Calculated properties

Q: What does MS0 give for Hf3ZrS8 (C2/m)?
A: The theoretical minimum vertical band gap is 0.898 eV.

Task: estimate the HSE06 result for RbNa2BiBr6 (R3).
Answer: theoretical minimum vertical band gap 4.584 eV

Q: What does HSE12s give for ZrIrAs (F-43m) (on the lattice of TiIrAs)?
A: The theoretical minimum vertical band gap is 2.346 eV.

Q: What does GW (G0W0@r2SCAN) give for HfTi4S10 (C2/m)?
A: The theoretical minimum vertical band gap is 1.098 eV.

Q: What does PBEsol give for GeTe2 (Fdd2) (-3% biaxial strain in the (001) plane)?
A: The theoretical minimum vertical band gap is 0.275 eV.

Task: estimate the PBEsol result for CdSiP2 (I-42d).
Answer: theoretical minimum vertical band gap 1.241 eV
In the lab, CdSiP2 (I-42d) shows a smallest direct gap of 2.65 eV (chalcopyrite, 293 K, thermoreflectance).

Q: What does r2SCAN+D3(BJ)+SOC give for Sb3InSe2S2Te2 (Cm) (on the lattice of Sb3GaSe2S2Te2)?
A: The theoretical minimum vertical band gap is 0.588 eV.

Task: estimate the evGW0@r2SCAN result for GaAlBP3 (P3m1) (+1.5% biaxial strain in the (0001) plane, other dimensions held).
Answer: theoretical minimum vertical band gap 1.977 eV

Q: What does LDA give for ScTlGeF6 (P312)?
A: The theoretical minimum vertical band gap is 4.313 eV.

Task: estimate the GFN1-xTB (tight binding) result for TiMoS4 (R3m) (-1.6% uniaxial strain along [1-100]) (remark: doubtful: it relaxed to a cell whose proportions differ from the given one's by over 8%).
Answer: theoretical minimum vertical band gap 0.400 eV

Task: estimate the HSE06 result for Na2CaHfTe4 (P2/m) (at 2 GPa).
Answer: theoretical minimum vertical band gap 0.772 eV

Q: What does LDA give for NaAg3SiSe4 (P-43m)?
A: The theoretical minimum vertical band gap is 0.360 eV.

Task: estimate the DD-RSH-CAM result for TeSO6 (R-3) (on the lattice of TeSeO6).
Answer: theoretical minimum vertical band gap 2.991 eV

Q: What does QSGW give for Li5CuO2Te (P4/mmm)?
A: The theoretical minimum vertical band gap is 3.340 eV.

Task: estimate the HSE06 result for CuHg2AlSe4 (I-42m).
Answer: theoretical minimum vertical band gap 0.903 eV

Task: estimate the r2SCAN result for Al2NP (R3m) (remark: doubtful: the gap is so narrow that the bands may be crossed or inverted).
Answer: theoretical minimum vertical band gap 0.044 eV